| formula | symmetry | system | functional | remark | K0 [GPa] |
|---|---|---|---|---|---|
| barium manganese bismuth oxide Ba₃MnBi₂O₉ | P-3m1, trigonal | - | DFT (PBEsol) | - | 134 |
| magnesium gallium selenide MgGa₂Se₄ | P-42m, tetragonal | - | DFT (PBEsol) | - | 41 |
| Cd₃Hg₂Se₂Te₃ | Cm, monoclinic | - | Stillinger-Weber (force field) | - | 46 |
| Ba₂HfOS₃ | Immm, orthorhombic | - | DFT (PBEsol) | - | 77 |
| Ti₂FeCo₂ intermetallic | Immm, orthorhombic | - | SevenNet-l3i5 (machine-learned potential) | - | 133 |
| Hf3GeN | Cmcm | - | PET-MAD-S 1.6 (machine-learned potential) | - | 155 |
| nickel magnesium arsenide NiMgAs | F-43m, cubic | at the lattice parameters of NiZnAs | PET-OMat-S (machine-learned potential) | - | 118 |
| Hf4O | Pm-3m | - | DFT (PBEsol) | - | 153 |
| lithium indium gallium selenide Li₂InGaSe₄ | I-42m, tetragonal | - | SOGGA | - | 19 |
| titanium gallium carbide Ti₃GaC | Pm-3m, cubic | - | DFT (LDA) | - | 178 |
| BAlPSb | P-4m2, tetragonal | - | PET-OMAD-S (machine-learned potential) | - | 88 |
| LiGe2As3 | Imm2 | - | PET-OMat-S (machine-learned potential) | - | 42 |
| Mo₄Mn₅CrNi₂ intermetallic | C2/m, monoclinic | - | DFT (PBEsol) | - | 296 |
| MgZrAu intermetallic | P-62m, hexagonal | at the lattice parameters of MgZrPd | DFT (PBEsol) | - | 108 |
| Ru₂As₃N | Pm, monoclinic | - | PET-MAD-S 1.6 (machine-learned potential) | - | 174 |
| KHSe | P2₁/m, monoclinic | - | hybrid DFT (HSE06) | doubtful: it relaxed to a cell whose proportions differ from the given one's by over 8% | 12 |
| Rh5NiCu4 | P3m1 | - | SevenNet-0 (machine-learned potential) | - | 197 |
| ordered Sn₀.₅Si₆.₅Pb | P-42m, tetragonal | at the lattice parameters of SnGe₂Si₁₃ | MACE-MPA-0 (machine-learned potential) | - | 108 |
| gallium palladium telluride GaPd₆Te | P4/mmm, tetragonal | - | DFT (r2SCAN) | - | 159 |
| LaIr₂Zn₂ intermetallic | I4/mmm, tetragonal | - | DFT (r2SCAN) | - | 129 |
| Hf2Mn3Ni | R-3m | - | PET-OMat-S (machine-learned potential) | - | 189 |
| Mn₂Co₃Au₃ intermetallic | Pmmm, orthorhombic | - | MACE-MPA-0 (machine-learned potential) | - | 148 |
| SrCo2SiGe | I4mm | - | DFT (PBEsol) | - | 88 |
| magnesium beryllium nickel selenide Mg₅BeNiSe₈ | Immm, orthorhombic | - | DFT (PBEsol) | - | 56 |